We ran hybrid DFT (HSE06) on orthorhombic BaY2ZnO5 (#62) and found that its calculated min. direct gap is 4.71 eV.

We ran DFT (r2SCAN) on trigonal EuB2O3F2 (#147) and found that its formation energy is -3.09 eV atom⁻¹.

When tetragonal Dy3Tl2 (#127) is calculated with DFT (PBE), the formation energy is -0.29 eV atom⁻¹.

We ran DFT (r2SCAN) on orthorhombic TaSbO4F2 (#46) and found that its calculated min. direct gap is 3.76 eV.

We ran r²SCAN+U on rhombohedral MgVSi2O6 (#146) and found that its cell volume per atom is 9.0 Å^3/atom.

When orthorhombic AlCrVS4 (#26) is calculated with DFT (r2SCAN), the largest local moment is 2.78 Bohr magnetons, the magnetization is 0.00 T and the energy gain of the FM state over the most stable alternative spin configuration is -97 meV per magnetic atom.

We ran hybrid DFT (HSE06) on BaPb2F6 (P3) and found that its calculated electronic band gap is 5.26 eV.

We ran optB86b-vdW on hexagonal phosphorus(V) bromide (PBr5) (#194) and found that its net magnetization is 0.00 μB per atom.

When Fe2Be (I4/mcm) is calculated with DFT (r2SCAN), the net magnetization is 1.64 μB per atom.

We ran r²SCAN+rVV10 on trigonal dimercury oxide (Hg2O) (#151) and found that its cell volume per atom is 19.2 Å^3/atom.

When orthorhombic Na2PdH3 (#71) is calculated with r²SCANh, the net magnetization is 0.00 μB per atom.

We ran r²SCAN+rVV10 on monoclinic AcAuN (#12) and found that its net magnetization is 0.00 μB per atom.

When NaHgAs (P63/mmc) is calculated with DFT (PBE), the crystal density is 6.29 g/cm³, the energy above the lowest-energy combination of other phases is 28 meV per atom, the cohesive energy per atom is 1.66 eV atom⁻¹ and the DOS(EF) is 0.05 per eV per atom.

We ran r²SCAN+U on cubic SrMoF6 (#225) and found that its net magnetization is 0.00 μB per atom.

We ran DFT (r2SCAN) on LuRh2In2 (I4/mmm) and found that its formation energy is -0.37 eV atom⁻¹.

We ran r²SCAN+rVV10 with independent particles and HSE06's gap, where absorption reaches 1 per μm on orthorhombic ZrI2Cl (#59) (gap: HSE06, wavelength: 589, thickness: 500) (remark: by direct transitions alone, 0.36 eV above the indirect gap) and found that its photon energy at which the absorption coefficient reaches 1 μm⁻¹ is 1.12 eV.